| Compound | Space group | Case | Theory | Remark | Result |
|---|---|---|---|---|---|
| amorphous In-Ga-Zn oxide (In:Ga:Zn = 1:2:1) | - | O atom (bonded to 2 In and 1 Ga; 3.08 Å from the defect) at interstitial H (charge -1; as H on metal; nearest metals Ga at 1.6 Å, Ga at 2.4 Å, Ga at 2.7 Å, Ga at 2.8 Å and Zn at 3.4 Å) | HSE06 on r2SCAN geometries | such values missed their lab check; a learned potential made the glass; usually not the lowest form at this charge | electric quadrupole coupling constant C_Q of the O-17 nucleus 5.88 MHz |
| amorphous InGaZnO4 of low density (5.53 g/cm³) | - | O atom (bonded to 1 Ga and 2 Zn at 1.79 to 1.99 Å), defect-free, quenched sample 3 | HSE06 on r2SCAN geometries | such values missed their lab check; a learned potential made the glass | electric quadrupole coupling constant C_Q of the O-17 nucleus 5.08 MHz |
| amorphous SiO2 surface with 1.4 free OH/nm² | - | etch step (*O)3SiF + HF(g) → (*O)2SiF2 + *OH (HF breaking the Si-O back bond), central Si with r(Si–F) = 1.58 Å and r(Si–O) = 1.63, 1.63, 1.65 Å before reaction, scissile bond 1.65 Å, A_cell = 1.45 nm² | r2SCAN+rVV10 | one patch of a glass that a learned potential made; one site of one small amorphous model; other bonds change too; the surface is metastable, as it has a lower form | Si-F distance at the transition state (a bond that the reaction forms) 2.00 Å; O-H distance at the transition state (a bond that the reaction forms) 1.19 Å; scissile F–H bond length in the transition structure 1.15 Å; scissile Si–O bond length in the transition structure 1.87 Å; lower limit for the imaginary reaction-coordinate frequency of the activated complex 500 cm-1 |
| Y3Ge4 | Cmcm | r2SCAN-relaxed structure, a < b < c | HSE06 + Boltzmann transport with a constant mean free path | not checked against measurements | transverse orbital magnetoresistance Δρ/ρ at Bλ = 100 T nm (averaged over three axes) 1.6 %; transverse orbital magnetoresistance Δρ/ρ at Bλ = 1000 T nm (averaged over three axes) 39 %; longitudinal orbital MR ratio [ρ(B) − ρ(0)]/ρ(0) at Bℓ = 100 T nm, three-axis mean 0.67 %; longitudinal orbital MR ratio [ρ(B) − ρ(0)]/ρ(0) at Bℓ = 1000 T nm, three-axis mean 8.7 % |
| transition-state structure for O diffusing into Al3Ti(110) (Al termination) | - | most weakly bound O adatom at a coverage of 5.7 atoms/nm² (4 per cell), the rest remaining adsorbed, between its most stable surface site and its most stable subsurface site within 2.15 Å of the surface | rev-vdW-DF2 | the saddle leads to a state with another adatom moved | smaller of the two oxygen normal-mode frequencies transverse to the reaction path with the host immobilized 376 cm-1; frequency ν of the stiffer of the two O vibrations perpendicular to the diffusion path, host held fixed 595 cm-1 |
| gas-phase dissociative electron attachment e⁻ + BMe(NEt2) → BMe + NEt2⁻ | - | - | r2SCAN-D4//ωB97X-D3(BJ) | not checked against measurements | thermochemical threshold at 0 K 3.68 eV |
| the reaction cyclo[CH(SiI2)CHCHCHCH]* → (Cp)* + SiI2* on Si-terminated hexagonal MoSi2(10-11) | - | - | harmonic transition-state theory on rev-vdW-DF2 | this method missed its lab check on barriers; the surface itself rearranges | log10(k_f/s⁻¹) at 200 °C 5.2; log10(k_f/s⁻¹) at 300 °C 6.7; log10(k_f/s⁻¹) at 400 °C 7.8; log10 of the site-normalized backward rate constant in s⁻¹ at unit coverages, 300 °C 5.0 |
| the aqueous cleavage of the Si-O bond of Si(OH)F2-OSiH3 (a cluster model of SiO2) by F⁻ with NH4⁺ | - | 3 further explicit waters, etchant at 1 mol/L, its parts already together, associative path | PBE0-D3(BJ)/SMD//B3LYP-D4 | this method missed its lab check | Gibbs free energy of the third intermediate (adduct) relative to the separated reactants at 25 °C 37.9 kJ/mol; relative Gibbs energy of the post-reaction complex (25 °C, separated reactants as zero) -5.1 kJ/mol |
| gas-phase reaction Al(CH3)3 + SiH(OSiH3)3 → Al(Si(OSiH3)3)(CH3)2 + CH4 | - | second reactant: a molecular model of a hydride; surface modeled: silica | ωB97M-V//ωB97X-D3(BJ) | not checked against measurements | activation enthalpy at 298 K relative to the separated reactants on the singlet surface 147.3 kJ/mol |
| CH3CHO adsorbed on the Al-terminated RuAl(100) surface | - | - | rev-vdW-DF2 | this method missed its lab check | adsorption energy E_ads (negative = bound) -1.68 eV; energy of formation from CH4(g), H2O(g) and H2(g) 0.87 eV |
| elementary step MoO2Br* + * → MoOBr* + O* on Mo(111) | - | - | harmonic transition-state theory on r2SCAN+rVV10//rev-vdW-DF2 | the same calculation in rev-vdW-DF2 missed its lab check on barriers | log10(k_f/s⁻¹) at 200 °C 2.8; log10(k_f/s⁻¹) at 300 °C 4.6; log10(k_f/s⁻¹) at 400 °C 5.9; log10 of the site-normalized backward rate constant in s⁻¹ at unit coverages, 300 °C 7.6 |
| monoclinic HfO2 | P21/c | Ti_Hf, charge -2, spin 1, about C1 symmetry, nucleus: Hf with 7 O at 2.06 to 2.25 Å, 4.02 Å from the atom with the most spin | hybrid DFT (HSE06) | hardly checked against measurements for such a metal; the isotropic part lacks core polarization | hafnium-177 hyperfine interaction tensor eigenvalue closest to zero 2.02 MHz; ¹⁷⁷Hf HFC principal value A_ii (second largest in magnitude) 2.07 MHz; largest-magnitude principal value of the ¹⁷⁷Hf hyperfine tensor 2.60 MHz |
| amorphous In-Zn-O with In:Zn = 1:1 | - | O atom (bonded to 3 In and 1 Zn; 3.43 Å from the defect) at an O vacancy (charge +2; the missing O was bonded to 3 In and 2 Zn; nearest metals In at 2.0 Å, In at 2.4 Å, Zn at 2.5 Å, Zn at 2.7 Å and In at 2.7 Å) | LAK on r2SCAN geometries | such values missed their lab check; a learned potential made the glass; the sign means little, as η is near 1 | electric quadrupole coupling constant C_Q of the O-17 nucleus -1.47 MHz |
| gas-phase reaction Se(OiPr)2 + NH3 → Se(NH2)(OiPr) + iPrOH | - | - | transition-state theory on ωB97M(2)//ωB97M-V | not checked against measurements; the barrier from the reactants' complex may be much higher | common logarithm of the pseudo-unimolecular rate constant in s⁻¹ at 200 °C with the co-reactant at 100 Pa -14.0; common logarithm of the pseudo-unimolecular rate constant in s⁻¹ at 300 °C with the co-reactant at 100 Pa -11.1; common logarithm of the pseudo-unimolecular rate constant in s⁻¹ at 400 °C with the co-reactant at 100 Pa -9.1 |
| Si2CN4 | Aea2 | Al on C's site | DFT (r2SCAN) | - | closest aluminum–nitrogen distance, charge state +3 1.93 Å; Δr(Al) from the lattice site, q = +3 2.87 Å; closest aluminum–nitrogen distance, charge state +1 1.74 Å; Δr(Al) from the lattice site, q = +1 0.99 Å; closest aluminum–nitrogen distance, charge state 0 1.72 Å; Δr(Al) from the lattice site, q = 0 0.97 Å |
| gas-phase dissociative ionization e⁻ + Rh(MeCp) → Rh + MeCp⁺ + 2 e⁻ | - | - | ωB97M-V//ωB97X-D3(BJ) | not checked against measurements; a ground state's spin is unsure; an atom's spin-orbit lowering may be too small | thermochemical threshold at 0 K 11.19 eV |
| transition state of the gas-phase ligand exchange RhCp(CO)2 + AlCl3 → RhCl(CO)2 + AlCpCl2 | - | step 1 of 2 along the singlet reaction coordinate | ωB97X-D3(BJ) | - | magnitude of ν_imag 107 cm-1; total Hirshfeld charge of the reactant 1 fragment 0.35 e |
| Si(100)-(2×1):H with one H on each dimer atom | - | etch step (*Si)2(*SiH)SiH + HBr(g) → (*Si)2SiHBr + *SiH2 (HBr breaking the Si-Si dimer bond), cell area 1.18 nm² | transition-state theory on ωB97M-V//r2SCAN+rVV10 | r2SCAN+rVV10 missed its lab check on barriers | lg(r/s⁻¹) per free surface site at 25 °C, starting from the gas at a pressure of 1 Torr -17.1; lg(r/s⁻¹) per free surface site at 250 °C, starting from the gas at a pressure of 1 Torr -8.5; lg(r/s⁻¹) per free surface site at 600 °C, starting from the gas at a pressure of 1 Torr -3.7; common logarithm of the elementary-step rate constant in s⁻¹ at 25 °C, referenced to the adsorbed state -10.8; common logarithm of the elementary-step rate constant in s⁻¹ at 250 °C, referenced to the adsorbed state -1.3 |
| CuCl(110) surface | - | reaction Cu* + Cl* + CNCH3(g) → Cu vacancy + CuCl(CNCH3)(g) at a top Cu atom (originally bonded to 3 Cl), cell area 1.60 nm² | HSE06-D3(BJ)//r2SCAN+rVV10 | not checked against measurements; the whole slab distorted, so it may not be the real surface | overall reaction energy per atom removed 0.97 eV |
| F on O's site in amorphous In-Ga-Zn oxide (In:Ga:Zn = 2:1:1) | - | at an O site originally bonded to Ga at 1.83 Å, Ga at 1.88 Å, In at 2.12 Å, Fermi level at the conduction band minimum, against ½F2 and ½O2 | HISS | a learned potential made the glass; not checked against measurements; one site in one model | charged-state formation energy (q = +1) 0.04 eV; charged-state formation energy (q = -1) 1.21 eV |
| β-Si3N4 | - | C_Si-O_N complex, C1-symmetric defect with net charge -2 | DFT (r2SCAN) | - | average O–Si bond length over 2 bonds to the defect O 1.615 Å; average C–N bond length over 2 bonds to the defect C 1.463 Å; total spin magnetic moment 1 Bohr magnetons |
| SiO2/Si0.5Ge0.5(001) strained to Si | - | Si dangling bond (backed by two Si and one Ge, a centre of the Pb family) near the interface, 0.9 Å into the Si0.5Ge0.5 from interface 1, total charge +1, reaction: Si-H + H on an anion → bare Si + H2 | DFT (r2SCAN) | one path at one site in one model; a lower spin state wasn't relaxed; the same calculation in HSE06 missed its lab check | back-reaction barrier, E_b,rev 0.41 eV |
| *AlH2I → *AlHI + *H on theta-CuAl2(001) (Al-terminated) | - | - | rev-vdW-DF2 | - | TS Al···H distance (bond cleavage) 2.33 Å; rigid-slab imaginary frequency at the first-order saddle point, given as a positive number 117 cm-1; net Bader charge of the adsorbate at the transition state -1.22 e; ΔZPE‡ (forward) -0.03 eV |
| wurtzite GaN | - | Li_Ga-V_N complex, μ_tot(q = +1) = 0 μB, μ_tot(q = 0) = 1 μB | HISS + one-dimensional multiphonon theory with HSE06 coupling | one charge is never the lowest (negative U); from an extrapolated curve; such values missed their lab check badly, and real capture can be far faster | direct multiphonon electron capture cross-section at room temperature, charge state +1 2.3e-16 cm² |
| amorphous In-Zn-O with In:Zn = 1:3 | - | O atom (neighbours Zn at 1.91 Å (which has 3 O), Zn at 2.06 Å (5 O), Zn at 2.13 Å (5 O), In at 2.16 Å (5 O)), pristine, quenched model 4, 1 eV broadening, energies calibrated against the measured ZnO peak | r2SCAN with half a core hole | not checked against measurements; a learned potential made the glass | X-ray absorption cross-section σ at O K-edge peak 1 of 3 0.95 Mb; O K-edge XAS intensity at the top of peak 2 of 3 (as a cross section) 0.96 Mb; photoabsorption cross-section σ at the 3rd of 3 O K-edge peaks 1.01 Mb |
| ZnSe | F-43m | (111) CTB, rotational twin, 3% compressive strain normal to the plane, including the work against the corresponding constant stress, periodic images 35 Å apart | DFT (r2SCAN) | not checked against measurements; a shift away from the gap comes only from the repetition | calculated decrease in band gap -0.015 eV; valence band maximum relative to that of the perfect crystal -0.006 eV; conduction band offset relative to the perfect crystal (positive upward) 0.009 eV |
| polar orthorhombic HfO2 (space group 29) with a cation-site Ce fraction of 3.12% | - | stress-free boundary conditions, one quasirandom Hf31CeO64 simulation cell, whole-cell polarization switching that swaps polar and spacer layers | DFT (r2SCAN) | not checked against measurements; another path to the same state is lower | energy barrier to polarisation reversal, ΔE_b 61.1 meV per formula unit |
| Al3Zr | I4/mmm | Mg_Al, 4e sublattice of Al, Strukturbericht D0_23 | r2SCAN + defect scattering theory | not checked against measurements | direction-averaged residual resistivity per atomic percent in the dilute limit 3.09 μΩ cm per at.%; a-axis residual resistivity per atomic percent in the dilute limit 2.08 μΩ cm per at.%; dilute-limit defect resistivity per at.% for current along c 5.11 μΩ cm per at.% |
| HF on clean Ge(100)-p(2×2) with buckled dimers | - | non-dissociative adsorption, θ = 0.78 nm⁻² | RPA+rSE@PBEsol//r2SCAN+rVV10 | not checked against measurements; probably bound too strongly, as single excitations are large | adsorption energy (negative if bound) -0.28 eV |
| one Au atom on free-standing monolayer 1H-TaS2 with two S vacancies, one in each face and as close as they can be | - | - | r2SCAN+rVV10 on rev-vdW-DF2 geometries | this method missed its lab check; noisy, as this method makes the sheet falsely magnetic | E_sheet + E_free atom − E_sheet+atom at the most stable site 4.42 eV; relative energy of the permeation transition state (reference: isolated atom) -3.38 eV; most favorable site energy, adatom on the perfect sheet as reference -2.71 eV; transition-state energy for passing through the sheet, relative to an adatom on the pristine sheet -1.68 eV |
| elementary step Si3H8* → SiH3SiH2SiH2* + H* over the silicon-terminated (021) facet of C49-phase TiSi2 (axis convention a < c < b) | - | - | harmonic transition-state theory on optB88-vdW//rev-vdW-DF2 | the same calculation in rev-vdW-DF2 missed its lab check on barriers; an adsorbate has partly split; the barrier may be too low, as DFT didn't follow the whole path | log10(k_f/s⁻¹) at 200 °C 11.3; log10(k_f/s⁻¹) at 300 °C 11.6; log10(k_f/s⁻¹) at 400 °C 11.8 |
| amorphous In-Ga-Zn oxide (In:Ga:Zn = 1:1:2) | - | O atom (bonded to 4 Zn; 3.44 Å from the defect) at interstitial H (charge -1; as H on metal; nearest metals Zn at 1.6 Å, Zn at 1.9 Å, Zn at 2.6 Å, Ga at 2.8 Å and Zn at 3.2 Å) | LAK on r2SCAN geometries | such values missed their lab check; a learned potential made the glass; usually not the lowest form at this charge | electric quadrupole coupling constant C_Q of the O-17 nucleus -2.16 MHz |